Computed values

Cu (Fm-3m), free-standing 0.72 nm thick (100) film, 4 atomic layers, with 7.8 Cl atoms/nm² adsorbed in an ordered layer on the top face, 300 K, current along [001] by PBEsol on rescaled r2SCAN geometries (remark: not checked against measurements) -> ballistic conductance per unit width 7.00 G₀/nm, Sharvin conductance per unit area 0.761 ×10¹⁵ S/m², area-normalized ballistic conductance relative to bulk 0.681, (σ/τ)/(σ/τ)_bulk at equal constant τ 0.459, ballistic conductance ratio G/G_clean (same crystallographic direction) 0.674
Si-N bond breaking by H2O (H2SO4-assisted, aqueous, Si3N4 cluster model Si(NHSiH3)2(OH)-NHSiH3), explicit solvation by 3 extra waters, 1 molar etchant in preassociated form, associative channel by ωB97M-V/SMD//B3LYP-D4 (remark: this method missed its lab check) -> ΔE_elec of the reactant complex vs. separated reactants -50.2 kJ mol⁻¹, electronic energy of TS1 (Si–O bond formation) relative to the isolated reactants -30.9 kJ mol⁻¹, electronic energy of the first intermediate (adduct) relative to the separated reactants -53.9 kJ mol⁻¹, ΔE_elec of the H-transfer transition state TS2 vs. separated reactants -34.6 kJ mol⁻¹, electronic energy of the second intermediate (adduct) relative to the isolated reactants -52.1 kJ mol⁻¹, ΔE_elec of the third TS (2 H transfers) relative to the isolated reactants -46.4 kJ mol⁻¹
interstitial molecular O2 in amorphous In-Ga-Zn-O with In:Ga:Zn of 5:1:6, at a site beside a void where it rests at charge 0 as a triplet O2 molecule, with O bonded to Zn at 2.33 Å, and O bonded to In at 2.56 Å, Fermi level at the conduction band minimum, against O2 gas by HSE06 (relaxed in HSE06) (remark: a learned potential made the glass; not checked against measurements, and a related check on crystals missed; without dispersion; one site in one model) -> formation energy in charge state 0 1.50 eV
amorphous Al2O3 with 7.2 OH per nm², reaction [C5H7O2]* + Mo(NtBu)2(NMe2)2 → NMe2* + [C5H7O2]Mo(NtBu)2(NMe2)* (Mo(NtBu)2(NMe2)2 = bis(tert-butylimido)bis(dimethylamido)molybdenum) at a full inhibitor layer of acetylacetone (enol) (bound by Hacac + OH* → C5H7O2* + H2O; 3.6 per nm²), less one molecule per cell,, 1.11 nm² cell by r2SCAN+rVV10 (remark: not checked against measurements; a lower path may exist; one patch of a glass that a learned potential made; the slab has a lower form) -> apparent barrier (transition state vs. separated reactants) 1.64 eV
amorphous-phase In2O3, O atom (bonded to 4 In; 2.96 Å from the defect) at interstitial H (charge -1; as H on metal; nearest metals In at 1.7 Å, In at 2.0 Å, In at 3.0 Å, In at 3.1 Å and In at 3.1 Å) by HSE06 on r2SCAN geometries (remark: such values missed their lab check; a learned potential made the glass; usually not the lowest form at this charge; includes a lasting rearrangement of the glass) -> ¹⁷O QCC (C_Q) -2.15 MHz
Br-transfer step from adsorbed WOBr4 to the W(110) surface, WOBr4* → WOBr3* + Br* by RPBE//rev-vdW-DF2 (remark: no saddle, as the path falls straight to the products; a reactant or product has no intact minimum) -> highest energy on the proposed pathway, relative to the vapor-phase reactant -3.34 eV
bare Ge(100) p(2×2) surface with tilted dimers, surface Ge atom (bonded to 3 Ge, and to Zn of the adsorbate; 0.4 Å below the adsorbate-free surface's top heavy atom) beside reacted ZnEt2 (split into C2H5Zn (on Ge) and C2H5 (on Ge)), coverage 0.78 × 10¹⁴ cm⁻² by r2SCAN on r2SCAN+rVV10 geometries (remark: other products may be lower) -> ground-state QTAIM charge of Ge -0.15 e, Bader charge on Ge in the core-hole state, including the charge of the hole -0.47 e
amorphous InGaZnO4 of low density (4.75 g/cm³), O atom (of a hydroxyl; neighbours Ga at 2.07 Å (which has 5 O), Zn at 2.15 Å (4 O), In at 2.46 Å (5 O); H at 0.970 Å; 0.97 Å from the defect) at interstitial H (charge -1; as a hydroxyl; nearest metals Ga at 2.4 Å, Zn at 2.6 Å, In at 2.8 Å, Zn at 3.3 Å and Zn at 3.4 Å) by LAK on r2SCAN geometries (remark: such values missed their lab check; a learned potential made the glass; metals trap two of the electrons, and in HSE06 such forms are almost never as stable as charge +1; includes a lasting rearrangement of the glass) -> ¹⁷O QCC (C_Q) -6.03 MHz, asymmetry parameter η of the electric field gradient tensor 0.51
α-cristobalite SiO2(101) with 4.9 single silanols per nm², reaction O-Ta(NMe2)4* + H → O-Ta(NMe2)3* + HNMe2 (ligand's removal by a hydrogen atom; following O-H* + Ta(NMe2)5 → O-Ta(NMe2)4* + HNMe2; the grafted Ta is bonded to one O of the surface), 1.63 nm² cell by rev-vdW-DF2//r2SCAN+rVV10 (remark: not checked against measurements) -> reaction energy ΔE, separated reactants → separated products, at the most favorable site found -1.01 eV
[CH3][N]1[Si]2[N]([CH3])[C]12[CH3] adsorbed on Ru(10-11) by rev-vdW-DF2 (remark: a bond is so stretched that an adsorbate may be little more than its pieces) -> nearest-neighbour N_ads–Ru_surf distance 2.13 Å, nearest-neighbour Si_ads–Ru_surf distance 2.44 Å, nearest-neighbour C_ads–Ru_surf distance 2.16 Å, longest carbon-nitrogen bond length in the adsorbate 1.48 Å, adsorbate N–Si bond length 1.90 Å, d(C–C) in the adsorbate 1.51 Å
Cl-covered Si0.5Ge0.5(100) surface (2×1, 1 Cl on each dimer atom), etch step (*Ge)2SiCl2 + HCl(g) → (*Ge)SiCl3 + *GeH (HCl breaking the Si-Ge back bond; once the site has reacted with 1 HCl), site: Si, initial bonds: Cl 2.05 Å, Cl 2.07 Å, Ge 2.40 Å, Ge 2.41 Å, bond broken: 2.41 Å, cell area: 1.22 nm² by HSE06-D3(BJ)//r2SCAN+rVV10 (remark: not checked against measurements; includes the strain of a crowded layer; one random arrangement of the alloy) -> reactant adsorption energy (negative if bound) -0.18 eV, reaction energy at the most favourable site found (product relative to separated reactants) -0.45 eV
the reaction CH2NCH2* → CH2NCH* + H* on Mo/Si-terminated tetragonal MoSi2(110) by optB88-vdW//rev-vdW-DF2 (remark: not checked against measurements) -> surface reaction energy ΔE, each adsorbate in its own cell 0.13 eV